compound; system; method; remark; result
amorphous Si₄₀O₇₀ cell representing SiOₓ at x = 1.75; reaction Si-Si + HCl → Si-Cl + H-Si of one molecule with one Si-Si bond, at one representative 2.29 Å bond, attacked Si coordinated to 3 O and 1 Si, leaving Si coordinated to 3 O and 1 Si at 108°, 109° and 111° to that bond; r2SCAN on r2SCAN+rVV10 geometries; "barely checked against measurements; the glass is a bond-switching model; other bonds change too; probably about 0.2 eV too low, to judge by coupled cluster on molecules"; "transition state energy E_TS (referenced to the free gas and pristine glass) 1.91 eV; barrier to reaction from the molecule's energetically most favourable state beside the bond 2.09 eV"
hydroxylated monoclinic HfO2(-111), with 2.3 terminal OH and 2.3 bridging OH per nm²; reaction O-H* + WCl5 → O-WCl4* + HCl (first ligand exchange), 1.31 nm² cell; r2SCAN+rVV10; "this method missed its lab check on barriers; a higher saddle may lie on the way"; "ΔE_TS with reactants at infinite separation as reference -1.84 eV; barrier for the back reaction of the adsorbed products 1.21 eV"
Si₂N₂O (amorphous); reaction Si-O + H2S → Si-SH + H-O of one molecule with one Si-O bond, for one representative 1.64 Å Si–O bond, attacked Si coordinated by 1 O and 3 N, leaving O by 2 Si, Si–O–Si angle 114°; PBE0-D3(BJ) on r2SCAN+rVV10 geometries; "barely checked against measurements; a learned potential made the glass; probably about 0.2 eV too low, to judge by coupled cluster on molecules; the highest of 2 saddles; the attacked bond doesn't fully break"; transition state energy E_TS (referenced to the free gas and pristine glass) 3.25 eV
amorphous Si:H at 10 at.% H concentration (cell composition H₁₂Si₁₀₈); reaction Si-H + H2S → Si-SH + H2 of one molecule with one Si-H bond, single bond picked as typical, 1.49 Å, attacked Si with H/Si neighbour counts 1/3, leaving H with 1 Si neighbours; r2SCAN+rVV10; "barely checked against measurements; a learned potential made the glass; other bonds change too; some cells of the glass have a lower form; probably about 0.2 eV too low, to judge by coupled cluster on molecules"; transition state energy E_TS (referenced to the free gas and pristine glass) 2.00 eV
amorphous CaMgSi2O6; reaction Ca-O + H2 → Ca-H + H-O of one molecule with one Ca-O bond, at one 2.33 Å bond picked as typical, with the attacked Ca bonded to 8 O, and the leaving O to 1 Si, 1 Mg and 2 Ca at angles of 84°, 91° and 140° to the bond; r2SCAN on r2SCAN+rVV10 geometries; "barely checked against measurements; a learned potential made the glass; other bonds change too; probably about 0.2 eV too low, to judge by coupled cluster on molecules; the search is unsure in glasses with a metal"; transition state energy E_TS (referenced to the free gas and pristine glass) 2.16 eV
hydroxylated α-cristobalite SiO₂(101) with 4.9 single silanols per nm²; reaction O-H* + Cr(acac)3 → O-Cr(acac)2* + Hacac (first ligand exchange), 1.63 nm² surface cell; RPBE//r2SCAN+rVV10; "r2SCAN+rVV10 missed its lab check on barriers; a structure isn't fully relaxed; the saddle may be that of another motion"; ΔE_TS with reactants at infinite separation as reference 1.65 eV
GeO₂ (amorphous); reaction Ge-O + HCl → Ge-Cl + H-O of one molecule with one Ge-O bond, single reaction site picked for a low TS: breaking bond 1.75 Å, first shell of attacked Ge 4 O, first shell of leaving O 2 Ge, angle at leaving atom 128°; PBE0-D3(BJ) on r2SCAN+rVV10 geometries; "barely checked against measurements; a learned potential made the glass; other bonds change too; probably about 0.2 eV too low, to judge by coupled cluster on molecules; the highest of 2 saddles; a higher saddle may lie on the way"; "transition state energy E_TS (referenced to the free gas and pristine glass) 0.21 eV; barrier to reaction from the molecule's energetically most favourable state beside the bond 0.66 eV"
amorphous carbon-doped silicon oxide (SiCOH) with a methyl/Si molar ratio of one third (represented by Si₃₀C₁₀O₅₅H₃₀); reaction Si-CH3 + H2S → Si-SH + CH4 of one molecule with one Si-CH3 bond, single typical site: bond length 1.84 Å, Si under attack with 3 O and 1 C neighbors, departing C with 3 H and 1 Si neighbors and angles to the bond of 110°, 111° and 111°; PBE0-D3(BJ) on r2SCAN+rVV10 geometries; "barely checked against measurements; the glass is a bond-switching model; probably about 0.2 eV too low, to judge by coupled cluster on molecules; the saddle has a second imaginary mode"; "transition state energy E_TS (referenced to the free gas and pristine glass) 2.51 eV; barrier to reaction from the molecule's energetically most favourable state beside the bond 2.89 eV"